DFT results

r2SCAN predicts that a defect pair of Al substituting for Zr and Y substituting for Zr in monoclinic zirconia (charge -2) (remark: such values missed their lab check) has an initial-state ΔEB(O 1s) w.r.t. perfect crystal (one atom at r = 3.1 Å from defect center, higher-valued of 2 site types at this r) of -0.57 eV, an initial-state ΔBE(O 1s) vs. defect-free crystal (single atom at r = 3.4 Å from defect center) of -1.06 eV, an initial-state ΔBE(O 1s) vs. defect-free crystal (single atom at r = 3.5 Å from defect center) of -0.58 eV, an initial-state O 1s core-level binding-energy shift relative to the perfect crystal (single atom 3.9 Å from the defect center, lower value of the 2 inequivalent sites at that distance) of -0.50 eV, an initial-state ΔEB(O 1s) w.r.t. perfect crystal (one atom at r = 3.9 Å from defect center, higher-valued of 2 site types at this r) of -0.40 eV and an initial-state ΔBE(O 1s) vs. defect-free crystal (single atom at r = 4.2 Å from defect center) of -0.55 eV.
r2SCAN gives a defect pair of Si substituting for Al and Zr substituting for Al in alpha-alumina [R-3c, no. 167] (charge -2) (remark: such values missed their lab check) an initial-state O 1s core-level shift (CLS) in binding energy vs. pristine bulk, mean over 3 atoms 2.0 Å from the defect centre of -1.42 eV, an initial-state O 1s core-level shift (CLS) in binding energy vs. pristine bulk, mean over 3 atoms 2.5 Å from the defect centre of -0.73 eV, an initial-state O 1s core-level shift (CLS) in binding energy vs. pristine bulk, mean over 3 atoms 3.3 Å from the defect centre of -1.05 eV, an initial-state ΔBE(O 1s) vs. defect-free crystal (single atom at r = 4.2 Å from defect center) of -0.34 eV and an initial-state O 1s core-level shift (CLS) in binding energy vs. pristine bulk, mean over 3 atoms 6.1 Å from the defect centre of -1.30 eV.